Computed values

Within r²SCAN+rVV10, the reaction NH2* + HCOOH → O2CH* + NH3 (surface group's replacement) on GaN(10-10), with one NH2 on each top Ga and one H on each top N (0.99 nm² cell) is found to have a d(Ga–O) of the new bond in the product of 1.91 Å. interstitial-type O defect near the boundary of non-crystalline ZrO₂ on non-crystalline Al₂O₃ (4.9 Å from interface 1 in a-Al₂O₃, coordinated by 2 Al and 1 O in the +2 charge state and by 4 Al in the -2 charge state) was studied in hybrid DFT (HSE06) (remark: one site in one model; a metastable level; includes a wider rearrangement of the stack; not converged with the cell's size; this method missed its lab check), where its ε(-1/-2) − E_VBM, a-Al₂O₃ equals 1.56 eV and its trap depth below the conduction band of amorphous Al₂O₃, -1/-2 transition equals 3.88 eV. Within rev-vdW-DF2//r²SCAN+rVV10, the ligand transfer F* + B(CH3)3 → CH3* + BF(CH3)2, which hands CH3 to a top Ga atom (originally bonded to 3 F and 2 O) on fluorinated β-Ga₂O₃(010) with 11.6 F/nm² (1.37 nm² surface cell) (remark: r2SCAN+rVV10 missed its lab check on barriers; the surface is metastable, as it has a lower form) is found to have a forward activation barrier starting from the adsorbed reactant of 0.38 eV, an energy of the TS referenced to the separated reactants of -0.02 eV, a reverse barrier height referenced to the adsorbed products of 1.47 eV and an effective barrier including desorption, defined as the largest rise from any state to a later state of 0.83 eV. antipolar Pbca-HfO₂ with 12.5% of the host cations replaced by scandium and 6.25% by tungsten (unstressed, disorder represented by a single Hf₂₆Sc₄W₂O₆₄ quasirandom cell) was studied in DFT (PBEsol) (remark: not checked against measurements), where its calculated energy band gap (counting any defect levels) equals 2.29 eV. Within HISS, an Al vacancy near the interface of Si3N4 on the polar faces of Al0.25Ga0.75N (3.2 Å into the Al0.25Ga0.75N from interface 1, the metal face, (0001), of Al0.25Ga0.75N against Si3N4, at a site bonded to 4 N) (remark: one site in one model; the defect moves or rebonds away from this site; the same calculation in HSE06 missed its lab check) is found to have a 0/-1 CTL relative to the Al₀.₂₅Ga₀.₇₅N VBM of 1.83 eV and a -1/-2 CTL relative to the Al₀.₂₅Ga₀.₇₅N VBM of 2.31 eV. Within DD-r²SCAN, the vacancy-Mg pair (Va(Si)–Mg(Si)) in 4H-silicon carbide (both on k sites of Si, spin moment 1 μB in charge state -1 and 2 μB in charge state -2, metastable in charge state -2) (remark: the same atoms are lower as another defect; may be a broken-symmetry spin state; the spin is unsure; the pair isn't bound at some charges; such values missed their lab check) is found to have a ΔE_rel at q = -1, initial geometry q = -2 of 0.50 eV and a ΔE_rel at q = -2, initial geometry q = -1 of 0.71 eV. Within LC-ωPBE-D3(BJ)/SMD//B3LYP-D4 with no outer waters, the aqueous conversion of [Ce(C6H5O3)(H2O)6]²⁺ (dodecahedral, doublet, ligand bound by 1 carbonyl O and 1 phenolic O) to [Ce(C6H5O3)(H2O)7]²⁺ (capped square antiprismatic, doublet, ligand bound by 1 carbonyl O and 1 phenolic O) (balanced by liquid water; ligand, in any protonation state: maltolate) (remark: not checked against measurements) is found to have a standard Gibbs energy difference (products − reactants) at 25 °C of 9.7 kJ/mol. La at the bcc Mo Σ9 (114)[11̄0] symmetric tilt GB (substituted for the most compressed Mo atom, one solute atom per 0.84 nm² of grain boundary) was studied in DFT (r2SCAN) (remark: this method missed its lab check), where its E_seg relative to a substitutional site in bulk Mo (negative if bound) equals -0.28 eV. Within r²SCAN molecular dynamics, a primary Te recoil in antimony telluride (tetradymite-type host, struck atom bonded to 3 Sb, 140-atom supercell, 0 K, lattice from r2SCAN+rVV10, kick about 3° from [112̄0], 42° from a neighbour bond, straight-line path 0.2 Å from the Te atom 4.3 Å ahead) (remark: not checked against measurements; the damage lies in a narrow window, as a stronger kick left none; from the kinematics of one head-on collision with a free atom) is found to have a kinematic threshold energy E_th of incident H ions for any lasting lattice damage of 255 eV, a kinematic threshold energy E_th of incident He ions for any lasting lattice damage of 67.2 eV, a kinematic threshold energy E_th of incident B ions for any lasting lattice damage of 27.5 eV, a kinematic threshold energy E_th of incident F ions for any lasting lattice damage of 17.6 eV, a kinematic threshold energy E_th of incident Ar ions for any lasting lattice damage of 10.9 eV and a kinematic threshold energy E_th of incident As ions for any lasting lattice damage of 8.51 eV. Within binary-encounter-Bethe (BEB) theory on G0W0 levels//ωB97X-D3(BJ), gaseous MoO2MeCl (name: chloro(methyl)dioxomolybdenum) (remark: not checked against measurements) is found to have a total electron-impact ionization cross section at 100 eV of 13.4 Å², a total electron-impact ionization cross section at 200 eV of 11.1 Å², a total electron-impact ionization cross section at 500 eV of 6.68 Å² and a total electron-impact ionization cross section at 1000 eV of 4.09 Å². Within r²SCAN+rVV10, isolated Ti atom on a suspended pristine 1T-TiS₂ monolayer (at the energy maximum along the penetration reaction coordinate) (remark: the spin state depends on the k-mesh) is found to have a Hirshfeld atomic spin moment, Ti of 0.68 μ_B and a total magnetic moment of 1 μ_B. Within TASK on r²SCAN+rVV10 geometries, HfS₂ (P-3m1) with 4.17% of the Hf sites occupied by Ta (6.2×10²⁰ cm⁻³) (bulk, supercell with neutral dopants, fixed undoped r2SCAN+rVV10 lattice, Wyckoff site symmetry -3m, spin-orbit coupling omitted) (remark: not checked against measurements; another form is close in energy, and other methods may prefer it) is found to have an energy change from undoped to doped crystal for the lowest majority-spin sublevel of the conduction band minimum of -0.596 eV, a spectral weight of the lowest level arising from conduction-band-edge splitting in the majority-spin channel of 12 %, a doping-induced shift of the second-lowest sublevel of the split conduction band edge (majority spin) of -0.139 eV, a spectral weight of the second-lowest level into which the conduction band edge splits, majority spin of 48 %, a ΔE on doping of the third-lowest level into which the CB edge splits, majority spin of 0.086 eV and a spectral weight of the third-lowest component of the split conduction band edge, spin majority of 30 %. Within DFT (PBEsol), the vacancy-Zn pair (Va(Ca)–Zn(Ca)) in fluorite calcium fluoride (lowest-energy state along the hop path) (remark: a rival form or path lies close; not checked against measurements) is found to have a relaxation volume (charge state -2, electron reservoir at the VBM) of 10.9 Å³ and a charge-state -2 relaxation volume, Fermi level pinned to the conduction band edge of -10.7 Å³. the TS of the ligand exchange GaF₃(g) + SiCl₄(g) → GaClF₂(g) + SiCl₃F(g) (singlet reaction channel) was studied in ωB97X-D3(BJ), where its absolute frequency of the imaginary mode equals 75 1/cm and its total Hirshfeld charge of the reactant 1 fragment equals -0.06 e. the reaction of Pt(CH₃)₂(CO)₂ gas with 2 N₂O gas to form solid platinum, 4 CO(g), 3 H₂(g) and 2 N₂(g) was studied in RPBE//rev-vdW-DF2 (remark: this method missed its lab check, putting depositions too far uphill), where its reaction energy (electronic) equals -0.77 eV, its reaction Gibbs energy at 200 °C with all gaseous species at partial pressures of 1 bar equals -5.35 eV, its reaction Gibbs energy at 300 °C with all gaseous species at partial pressures of 1 bar equals -6.14 eV and its reaction Gibbs energy at 400 °C with all gaseous species at partial pressures of 1 bar equals -6.93 eV. Within hybrid DFT (HSE06), a Sb substitutional on Al (Sb(Al)) in GaAl₃P₄ [P4̄3m, cubic] (chemically ordered alloy) is found to have a ZPL position for hole capture by a center of charge +1 of 1.28 eV, a relaxation energy for hole capture in charge state +1 of 0.28 eV, a mean phonon energy of the q → q + 1 hole-capture transition with q = +1 of 39 meV, a Huang–Rhys factor (lower bound) for hole capture in the +1 charge state of 7.2, a classical energy barrier for hole capture by multiphonon emission at charge +1 of 0.88 eV and a luminescence peak if a centre of charge +1 captures a hole radiatively of 1.00 eV. Within r²SCAN+rVV10 on r²SCAN geometries, the recoil ejection of O from the surface of (101̄0) surface of ruthenium, initially bare, with 1.1 oxygen atoms added per square nanometer (O recoil perpendicular to and away from the surface, outermost site, 3 O–Ru surface bonds, cell area 0.92 nm², 0 K) (remark: the same calculation in r2SCAN missed its lab check on differences between elements' cohesive energies; r2SCAN probably overstates the slab's magnetism) is found to have a ΔE for removal of neutral O to infinity (all atoms frozen) of 5.80 eV. Within r²SCAN+rVV10, the reaction Si-N + CH3OH → Si-OCH3 + H-N of one molecule with one Si-N bond in a-SiOCN (11 at.% H, Si₄₀O₄₀N₁₈C₁₀H₁₄ supercell) (for one 1.78 Å bond taken as typical, with N (3-fold coordinated by Si, at 109° and 126° to the bond) displaced from the attacked Si (coordinated to 1 O, 2 N and 1 C)) (remark: the glass is a bond-switching model) is found to have a zero-point vibrational energy correction for the pre-reactive complex with respect to the separated molecule and glass of 0.10 eV. Within PBEsol on HSE06 geometries, N on O's site next to Y on Zr's site in HfZrO4 [Pc] (polar orthorhombic phase, Hf and Zr in alternate (001) planes, charge +3, spin 1/2, on the O site with 1 Hf and 2 Zr at a mean 2.11 Å, about C1 symmetry, nucleus: O with 2 Hf at 2.13 to 2.23 Å and 2 Zr at 2.15 to 2.36 Å, 2.54 Å from the atom with the most spin) is found to have a ¹⁷O Fermi contact term of -4.21 MHz, a uniaxial hyperfine constant b of the oxygen-17 nucleus (A∥ = a + 2b) of -3.25 MHz, an eQV_zz/h at the ¹⁷O nucleus of -1.15 MHz and a Voronoi spin population of the atom of 0.020 electrons. An O atom (bonded to 1 In and 3 Ga; 3.34 Å from the defect) at interstitial H (charge +1; as a hydroxyl; nearest metals Ga at 2.4 Å, Ga at 2.5 Å, In at 2.6 Å, In at 2.6 Å and In at 2.7 Å) in amorphous In-Ga-O with In:Ga = 1:1 was studied in HSE06 on r²SCAN geometries (remark: such values missed their lab check; a learned potential made the glass), where its oxygen-17 quadrupolar coupling C_Q equals 1.87 MHz. Within HSE06 ΔSCF, an O atom (bonded to 2 Si at 1.65 to 1.67 Å with an angle of 143°; 2.4 Å from the defect's centre; 0.4 Å into the Si from the interface) at interstitial H (charge 0; spin moment 1 μB; at the interface) in a stack of Si₄O₅N₂/Si(001) stack (remark: atoms' shifts narrowly missed their lab check; one small model of the interface; the mean of any spin-split line; atoms move off their sites) is found to have an O 1s binding energy shift with respect to the same atom without the defect of 0.34 eV. An O atom (in a molecule with no bond to the surface; bonded to C; accepting an H bond from O) of intact adsorbed EtCOOH on α-cristobalite SiO₂(101) surface with 2.4 OSi(CH3)3 and 2.4 OH groups per nm² (0.61 nm⁻² coverage) was studied in HSE06 ΔSCF on r²SCAN+rVV10 geometries (remark: its lab check passed, but had no case like this; one of several forms of this termination; at best metastable, as a reacted form is lower), where its E_B(O 1s) (adsorbate-free surface E_vac = 0, calibrated to one experimental line) equals 536.98 eV and its O 1s relative binding energy (substrate line set to zero) equals -0.24 eV. Within DFT (r2SCAN), a Ga atom (bonded to 5 O; 3.52 Å from the defect) at interstitial H (charge -1; as H on metal; nearest metals Zn at 1.7 Å, Ga at 1.7 Å, Ga at 2.6 Å, Ga at 2.6 Å and Ga at 3.3 Å) in amorphous Ga-Zn oxide (Ga:Zn = 5:1) (remark: not checked against measurements; a learned potential made the glass; usually not the lowest form at this charge; without the cell's charged background, about 0.2 eV higher per unit of positive charge; with the core hole its sign may differ) is found to have an initial-state ΔBE(Ga 1s) vs. the Ga mean in the defect-free film of -0.04 eV and a defect-induced initial-state shift in the Ga 1s binding energy of the same atom of 0.16 eV. A surface Hf atom (bonded to 5 F and 2 O, and to Cl of the adsorbate; 1.1 Å below the adsorbate-free surface's top heavy atom) beside intact adsorbed AlCl3 on fluorinated (1̄11) surface of monoclinic HfO₂ with 18.3 F atoms per nm² (0.76 nm⁻² coverage) was studied in r²SCAN ΔSCF on r²SCAN+rVV10 geometries (remark: its lab check passed, but had no case like this; the surface is metastable, as it has a lower form; a bond of the surface opens; less sure, as electrons probably drifted into a level that the hole pulls down; less sure for a transition metal in a compound), where its Hf 4f7/2 relative binding energy (substrate line set to zero) equals 2.09 eV and its final-state (screening) contribution to the Hf 4f7/2 binding energy shift from the substrate line equals 0.28 eV.